Computed values

an antiparallel bilayer of H-WTe2 on GaS in AbbA CbC stacking, sites lettered from the bottom, anions in capitals, strained to a common lattice | LDA (remark: not checked against measurements) | relative stacking energy (AbbA BaB set to zero): 23.25 meV per unit cell | vdW gap d_vdW (atomic plane to atomic plane): 3.280 Å | Δφ (electrostatic potential in vacuum, above minus below): 15.2 mV | rigid-layer shear mode frequency: 12.2 cm⁻¹ | interlayer breathing mode frequency in the rigid-layer approximation: 23.1 cm⁻¹
zincblende ZnS(110) surface with one H2S adsorbed per surface Zn atom and 1/3 of the molecules dissociated to SH + H, band of the rock of SH2 bonded to Zn (mixed with the wag of SH2 bonded to Zn; the higher in wavenumber of 2 such; one mode per cell) at the reacting site after the step S-H* + MoO2Cl2 → S-MoO2Cl* + HCl, slab model with a cell area of 1.2 nm² | rev-vdW-DF2 (remark: not checked against measurements; the product may have lower forms) | IR intensity per cell with the field normal to the surface: 0.2 km/mol
monoclinic zirconia, Nb-N pair (NbZr–NO), charge +1, spin 1/2, on the O site with 3 Zr at a mean 2.09 Å, about C1 symmetry, nucleus: Zr with 6 O at 2.06 to 2.25 Å and 1 N at 2.19 Å, 2.19 Å from the atom with the most spin | r2SCAN on HSE06 geometries (remark: not checked against measurements; this charge is never the stable one) | ⁹¹Zr quadrupole coupling constant CQ: -24.9 MHz
Pd2Si (palladium silicide) (P-62m), Ca diffusion by exchange with a vacancy, on the Pd sublattice, in a pair with one Pd vacancy | RPBE on r2SCAN geometries (remark: not checked against measurements; the host rearranges differently round the pair and the lone vacancy) | impurity–vacancy binding energy (positive if attractive): 0.31 eV
shorted parallel-plate capacitor made of (0001)-oriented WZ Ga0.67Sc0.33N and (001)-oriented, aluminum-terminated IrAl electrodes, IrAl of CsCl structure type constrained to the film's in-plane cell, ordered alloy 8 cationic layers thick with minority cations along zigzag chains, one domain, sharp interfaces | PBEsol with a finer k-mesh on r2SCAN+rVV10 geometries (remark: the same calculation in r2SCAN+rVV10 missed its lab check; includes any change in the interface's bonding) | switching-induced shift of the electron injection barrier (P away from minus toward the electrode): -1.18 eV
bare Ge(100), with buckled dimers (p(2×2)), surface Ge atom (bonded to 3 Ge, and to F of the adsorbate; 0.5 Å below the adsorbate-free surface's top heavy atom; one of 2 alike) beside the adsorbed product of the step WF5* → WF4* + F* (earlier: WF6 dissociates at its bond to F), coverage 0.78 per nm² | r2SCAN ΔSCF on r2SCAN+rVV10 geometries (remark: its lab check passed, but had no case like this; a 3p hole stands in for the 3d one; the product may have lower forms; less sure, as electrons probably drifted into a level that the hole pulls down) | Ge 3d5/2 core-level binding energy (CLBE, from the surface's pre-adsorption vacuum level, aligned to one measured peak): 34.18 eV | Ge 3d5/2 binding energy shift relative to the substrate peak: 0.38 eV | final-state (screening) contribution to the Ge 3d5/2 binding energy shift from the substrate line: 0.30 eV
neutral aqueous hydrolysis of Ga(OH)2(H2O)–PH2 (a cluster mimicking GaP) at the Ga–P bond, extra explicit H2O: 2, medium: pure water, reaction: hydrolysis | PBE0-D3(BJ)/SMD//B3LYP-D4 (remark: this method missed its lab check; includes the metal's uptake of water; the metal may hold too few waters) | G(intermediate) − G(separated reactants) at 25 °C (bond intact, no new metal-bound group other than water): 13.8 kJ mol⁻¹
w-aluminum nitride, Si-O pair (SiAl–ON), charge -1, spin 1/2, about Cs symmetry, nucleus: Al with 4 N at 1.88 to 1.90 Å, 3.26 Å from the atom with the most spin, mean of 2 alike | DD-PBE0 on HSE06 geometries (remark: the isotropic part lacks core polarization) | ²⁷Al Fermi contact coupling A_iso: 24.3 MHz | ²⁷Al anisotropic hyperfine constant b (A∥ = a + 2b): 1.70 MHz
amorphous 1:3:6 indium-gallium-zinc oxide, O atom (neighbours Zn at 1.92 Å (which has 4 O), Zn at 1.92 Å (4 O), Zn at 1.96 Å (4 O), In at 2.15 Å (6 O); 2.64 Å from the defect) at an O vacancy (charge +2; the missing O was bonded to 1 Ga and 2 Zn; nearest metals Zn at 2.3 Å, Zn at 2.4 Å, Ga at 2.5 Å, Zn at 2.9 Å and Ga at 3.0 Å) | LAK with a full core hole on r2SCAN geometries (remark: such values missed their lab check; a learned potential made the glass) | O K-edge absorption onset shift relative to the same atom without the defect: -0.33 eV | change in oxygen K-edge X-ray absorption centroid energy from that of the same atom without the defect: -0.04 eV
c-silicon, Zn-Al pair (ZnSi–AlSi), minimum-energy configuration at every charge state | r²SCAN | acceptor ionization energy (0/−1): 0.08 eV | pressure coefficient of the (0/-1) transition level relative to the valence band maximum: -3 meV/GPa | shift per unit pressure of the (0/-1) trap depth measured from the conduction band edge, EC − ET: -14 meV/GPa
one Ir dopant atom occupying a lattice site in the surface plane of FM Co(0001) | rev-vdW-DF2 (remark: this method missed its lab check on pure metals) | incorporation energy of Ir in place of Co with respect to crystalline Ir and ferromagnetic crystalline Co: -0.02 eV | E_segr from a like site at 4.0 Å depth to this site (negative if exothermic): -0.22 eV
periclase (magnesium oxide), Hf incorporated on the Mg sublattice (HfMg), charge +1, spin 1/2, about D4h symmetry, nucleus: O with 6 Mg at 2.08 to 2.11 Å, 4.71 Å from the atom with the most spin, mean of 8 alike | HSE06 | ¹⁷O principal hyperfine coupling constant (smallest in magnitude): -1.12 MHz | oxygen-17 hyperfine interaction tensor eigenvalue with the middle absolute value: -1.15 MHz | ¹⁷O A-tensor eigenvalue of largest magnitude: -1.75 MHz | core spin-polarisation contribution to A_iso(¹⁷O): 0.06 MHz
bare, unpassivated (110) In0.5Ga0.5As, O atom (bonded to H and C, and to Ga of the surface) of intact adsorbed iPrOH, adsorption density 0.69 nm⁻² | HSE06 ΔSCF on r2SCAN+rVV10 geometries (remark: its lab check passed, but had no case like this; the alloy is an ordered stand-in) | O 1s core-level binding energy (CLBE, from the surface's pre-adsorption vacuum level, aligned to one measured peak): 538.07 eV
NH2/NH-terminated β-Si3N4(0001) (6.0 NH2/nm², 6.0 NH/nm²), etch step (*N)2(*NH)GeF + HF(g) + H2O(g) → (*N)2GeF2···*NH2 + H2O(g) (HF adding across the Ge-N back bond (to *NH), with H2O as the proton's relay; Ge in place of the reacting Si atom), lateral cell size: 1.50 nm² | transition-state theory on HSE06-D3(BJ)//r2SCAN+rVV10 (remark: r2SCAN+rVV10 missed its lab check on barriers; a proton is already shared or passed in the adsorbed state) | log₁₀ of the surface reaction rate constant k (s⁻¹) from the adsorbed state at 25 °C: -6.6
(2×2)-O/Ru(0001) (0.25 ML, hcp hollow), C atom (in a molecule with no bond to the surface; bonded to 3 H and C) of intact adsorbed SiMe3(OEt), adsorption density 0.99 nm⁻² | RPBE ΔSCF on r2SCAN+rVV10 geometries (remark: its lab check passed, but had no case like this) | BE(C 1s) relative to the Fermi edge with single-line experimental calibration: 284.39 eV
4H-silicon carbide (P6_3mc), Ga-C pair (GaSi–CSi), 4H polytype, charge 0, spin 1/2, on the hexagonal site of Si and the quasi-cubic site of Si, about Cs symmetry, nucleus: C with 4 C at 1.59 to 1.68 Å, part of the defect, 1.59 Å from the atom with the most spin | r2SCAN on HSE06 geometries (remark: in a test radical the isotropic part was over 25% off the all-electron value) | isotropic ¹³C hyperfine coupling constant: -14.4 MHz | dipolar part of the ¹³C hyperfine interaction, (A∥ − A_iso)/2: 0.88 MHz